Simulation summary

We ran r2SCAN+rVV10 on CaBi$_2$ (#63) and found that its resistivity times mean free path is 21.9 10⁻¹⁶ Ω m², its resistivity times mean free path, along the best axis is 14.6 10⁻¹⁶ Ω m², its resistivity times mean free path, along the worst axis is 87.1 10⁻¹⁶ Ω m² and its spin polarisation of the current, negative for the minority spin is 0.00 %.
When LaMg$_2$Bi$_2$ (#164) is calculated with DFT (r2SCAN), the resistivity times mean free path is 24.8 10⁻¹⁶ Ω m², the resistivity times mean free path, along the best axis is 17.4 10⁻¹⁶ Ω m², the resistivity times mean free path, along the worst axis is 161.5 10⁻¹⁶ Ω m² and the spin polarisation of the current, negative for the minority spin is 0.00 %.
We ran DFT (r2SCAN) on Sr$_4$Te$_3$ (#166) and found that its resistivity times mean free path is 134.8 10⁻¹⁶ Ω m², its resistivity times mean free path, along the best axis is 99.9 10⁻¹⁶ Ω m², its resistivity times mean free path, along the worst axis is 443.9 10⁻¹⁶ Ω m² and its spin polarisation of the current, negative for the minority spin is 0.00 %.
We ran DFT (r2SCAN) on Pd$_8$Te (#139) and found that its resistivity times mean free path is 10.4 10⁻¹⁶ Ω m², its resistivity times mean free path, along the best axis is 9.4 10⁻¹⁶ Ω m², its resistivity times mean free path, along the worst axis is 10.9 10⁻¹⁶ Ω m² and its spin polarisation of the current, negative for the minority spin is 0.00 %.
When HfNb2P (I-4) is calculated with DFT (r2SCAN), the resistivity times mean free path is 29.2 10⁻¹⁶ Ω m², the resistivity times mean free path, along the best axis is 28.5 10⁻¹⁶ Ω m², the resistivity times mean free path, along the worst axis is 30.6 10⁻¹⁶ Ω m² and the spin polarisation of the current, negative for the minority spin is 0.00 %.
When GaNi2Dy (#62) is calculated with DFT (r2SCAN), the resistivity times mean free path is 17.8 10⁻¹⁶ Ω m², the resistivity times mean free path, along the best axis is 12.2 10⁻¹⁶ Ω m², the resistivity times mean free path, along the worst axis is 23.2 10⁻¹⁶ Ω m² and the spin polarisation of the current, negative for the minority spin is 0.00 %.
We ran DFT (r2SCAN) on Ti$_8$ON$_7$ (#225) and found that its resistivity times mean free path is 11.4 10⁻¹⁶ Ω m², its resistivity times mean free path, along the best axis is 11.4 10⁻¹⁶ Ω m², its resistivity times mean free path, along the worst axis is 11.4 10⁻¹⁶ Ω m² and its spin polarisation of the current, negative for the minority spin is 0.00 %.
We ran DFT (r2SCAN) on Sc$_8$RuAg$_2$ (#12) and found that its resistivity times mean free path is 91.1 10⁻¹⁶ Ω m², its resistivity times mean free path, along the best axis is 74.4 10⁻¹⁶ Ω m², its resistivity times mean free path, along the worst axis is 128.8 10⁻¹⁶ Ω m² and its spin polarisation of the current, negative for the minority spin is 0.00 %.
We ran DFT (r2SCAN) on Ca$_3$Pd$_2$Ga$_2$ (#57) and found that its resistivity times mean free path is 35.7 10⁻¹⁶ Ω m², its resistivity times mean free path, along the best axis is 23.1 10⁻¹⁶ Ω m², its resistivity times mean free path, along the worst axis is 64.6 10⁻¹⁶ Ω m² and its spin polarisation of the current, negative for the minority spin is 0.00 %.
We ran DFT (r2SCAN) on tetragonal Sr$_3$Ru$_2$O$_7$ and found that its resistivity times mean free path is 32.3 10⁻¹⁶ Ω m², its resistivity times mean free path, along the best axis is 21.7 10⁻¹⁶ Ω m² and its spin polarisation of the current, negative for the minority spin is -72 %.
When PaPt$_2$Al (#194) is calculated with DFT (r2SCAN), the resistivity times mean free path is 15.4 10⁻¹⁶ Ω m², the resistivity times mean free path, along the best axis is 12.9 10⁻¹⁶ Ω m², the resistivity times mean free path, along the worst axis is 17.1 10⁻¹⁶ Ω m² and the spin polarisation of the current, negative for the minority spin is 0.00 %.
When BaPt3Si (P4mm) is calculated with DFT (r2SCAN), the resistivity times mean free path is 33.8 10⁻¹⁶ Ω m², the resistivity times mean free path, along the best axis is 30.1 10⁻¹⁶ Ω m², the resistivity times mean free path, along the worst axis is 36.0 10⁻¹⁶ Ω m² and the spin polarisation of the current, negative for the minority spin is 0.00 %.
When Sr$_2$AgAl$_3$ (#8) is calculated with DFT (r2SCAN), the resistivity times mean free path is 20.0 10⁻¹⁶ Ω m², the resistivity times mean free path, along the best axis is 13.9 10⁻¹⁶ Ω m², the resistivity times mean free path, along the worst axis is 36.3 10⁻¹⁶ Ω m² and the spin polarisation of the current, negative for the minority spin is 0.00 %.
We ran DFT (r2SCAN) on HoWC$_2$ (#62) and found that its resistivity times mean free path is 21.6 10⁻¹⁶ Ω m², its resistivity times mean free path, along the best axis is 16.9 10⁻¹⁶ Ω m², its resistivity times mean free path, along the worst axis is 32.0 10⁻¹⁶ Ω m² and its spin polarisation of the current, negative for the minority spin is 0.00 %.